compound  symmetry  theory  result  expt.
skutterudite CoAs3  Im-3  r²SCAN  share of the lattice thermal conductivity that is tunnelling between modes at 300 K by the Boltzmann equation in r2SCAN 1 %; ratio of the best direction's lattice thermal conductivity to the worst's at 300 K by the Boltzmann equation in r2SCAN 1.00; lattice thermal conductivity in its worst direction at 300 K by the Boltzmann equation in r2SCAN 23.49 W/(m K); mean width of the phonons, as a share of their frequency, at 300 K by the Boltzmann equation in r2SCAN 0.2 %; lattice thermal conductivity in its best direction at 300 K by the Boltzmann equation in r2SCAN 23.49 W/(m K); free path beyond which half of the heat is carried at 300 K by the Boltzmann equation in r2SCAN 168.0 nm  -
β-Li3VO4  -  r²SCAN  share of the lattice thermal conductivity that is tunnelling between modes at 300 K by the Boltzmann equation in r2SCAN 2 %; ratio of the best direction's lattice thermal conductivity to the worst's at 300 K by the Boltzmann equation in r2SCAN 1.52; lattice thermal conductivity in its worst direction at 300 K by the Boltzmann equation in r2SCAN 12.70 W/(m K); mean width of the phonons, as a share of their frequency, at 300 K by the Boltzmann equation in r2SCAN 1.2 %; lattice thermal conductivity in its best direction at 300 K by the Boltzmann equation in r2SCAN 19.37 W/(m K); free path beyond which half of the heat is carried at 300 K by the Boltzmann equation in r2SCAN 46.3 nm  -
K2NiF4-type Rb2MgF4  I4/mmm  r²SCAN  share of the lattice thermal conductivity that is tunnelling between modes at 300 K by the Boltzmann equation in r2SCAN 7 %; ratio of the best direction's lattice thermal conductivity to the worst's at 300 K by the Boltzmann equation in r2SCAN 1.80; lattice thermal conductivity in its worst direction at 300 K by the Boltzmann equation in r2SCAN 2.25 W/(m K); mean width of the phonons, as a share of their frequency, at 300 K by the Boltzmann equation in r2SCAN 3.3 %; lattice thermal conductivity in its best direction at 300 K by the Boltzmann equation in r2SCAN 4.04 W/(m K); free path beyond which half of the heat is carried at 300 K by the Boltzmann equation in r2SCAN 20.7 nm  -
CuTh2(PO4)3  C2/c  Boltzmann equation in r2SCAN  share of the lattice thermal conductivity that is tunnelling between modes at 300 K by the Boltzmann equation in r2SCAN 34 %; mean lattice thermal conductivity at 300 K by the Boltzmann equation in r2SCAN 1.36 W/(m K); ratio of the lattice thermal conductivity in r2SCAN at 300 K in the best direction to that in the worst 1.2; lattice thermal conductivity in r2SCAN at 300 K in the worst direction 1.20 W/(m K); mean width of the phonons, as a share of their frequency, in r2SCAN at 300 K 3.7 %  -
B-Ta2O5  -  r²SCAN  share of the lattice thermal conductivity that is tunnelling between modes at 300 K by the Boltzmann equation in r2SCAN 5 %; share of the heat-carrying phonons' scattering that is by four-phonon collisions at 300 K by the Boltzmann equation in r2SCAN 5 %  -
zinc-blende GaAs  -  Boltzmann equation in r2SCAN  share of the lattice thermal conductivity that is tunnelling between modes at 300 K by the Boltzmann equation in r2SCAN 0.0 %; mean lattice thermal conductivity in r2SCAN at 300 K 44.2 W/(m K); ratio of the best direction's lattice thermal conductivity to the worst's at 300 K by the Boltzmann equation in r2SCAN 1.00; lattice thermal conductivity in its worst direction at 300 K by the Boltzmann equation in r2SCAN 44.24 W/(m K); mean width of the phonons, as a share of their frequency, at 300 K by the Boltzmann equation in r2SCAN 0.5 %  thermal conductivity = 0.455 W/(cm K), or 45.5 W/(m K) (300 K, lattice part)
Ce3Nd2O9  I-4m2  Boltzmann equation in r2SCAN  share of the lattice thermal conductivity that is tunnelling between modes at 300 K by the Boltzmann equation in r2SCAN 9 %; mean lattice thermal conductivity in r2SCAN at 300 K 6.08 W/(m K); ratio of the best direction's lattice thermal conductivity to the worst's at 300 K by the Boltzmann equation in r2SCAN 1.92; lattice thermal conductivity in its worst direction at 300 K by the Boltzmann equation in r2SCAN 3.76 W/(m K); mean width of the phonons, as a share of their frequency, in r2SCAN at 300 K 2.6 %  -
Ba3Co(CN)3  P63/m  r²SCAN  share of the lattice thermal conductivity that is tunnelling between modes at 300 K by the Boltzmann equation in r2SCAN 6 %; ratio of the lattice thermal conductivity in r2SCAN at 300 K in the best direction to that in the worst 2.0; lattice thermal conductivity in r2SCAN at 300 K in the worst direction 2.12 W/(m K); mean width of the phonons, as a share of their frequency, in r2SCAN at 300 K 2.9 %; lattice thermal conductivity in its best direction at 300 K by the Boltzmann equation in r2SCAN 4.19 W/(m K); free path beyond which half of the heat is carried at 300 K by the Boltzmann equation in r2SCAN 45.3 nm  -
KGaSi  P6_3/mmc  Boltzmann equation in r2SCAN  share of the lattice thermal conductivity that is tunnelling between modes at 300 K by the Boltzmann equation in r2SCAN 1 %; mean lattice thermal conductivity at 300 K by the Boltzmann equation in r2SCAN 8.93 W/(m K); ratio of the best direction's lattice thermal conductivity to the worst's at 300 K by the Boltzmann equation in r2SCAN 4.92; lattice thermal conductivity in its worst direction at 300 K by the Boltzmann equation in r2SCAN 2.47 W/(m K); mean width of the phonons, as a share of their frequency, at 300 K by the Boltzmann equation in r2SCAN 0.7 %; lattice thermal conductivity in r2SCAN at 300 K in grains of 50 nm 5.5 W/(m K)  -
Na2Zn2O3  P2_1/c  Boltzmann equation in r2SCAN  share of the lattice thermal conductivity that is tunnelling between modes at 300 K by the Boltzmann equation in r2SCAN 25 %; mean lattice thermal conductivity at 300 K by the Boltzmann equation in r2SCAN 2.14 W/(m K)  -
YRhO3  Pnma  r²SCAN  share of the lattice thermal conductivity that is tunnelling between modes at 300 K by the Boltzmann equation in r2SCAN 9 %; ratio of the lattice thermal conductivity in r2SCAN at 300 K in the best direction to that in the worst 1.4; lattice thermal conductivity in r2SCAN at 300 K in the worst direction 4.26 W/(m K); mean width of the phonons, as a share of their frequency, in r2SCAN at 300 K 2.3 %; lattice thermal conductivity in its best direction at 300 K by the Boltzmann equation in r2SCAN 6.05 W/(m K); free path beyond which half of the heat is carried at 300 K by the Boltzmann equation in r2SCAN 15.9 nm  -
Na2ZnO2  P2_1/c  Boltzmann equation in r2SCAN  share of the lattice thermal conductivity that is tunnelling between modes at 300 K by the Boltzmann equation in r2SCAN 20 %; mean lattice thermal conductivity at 300 K by the Boltzmann equation in r2SCAN 2.90 W/(m K)  -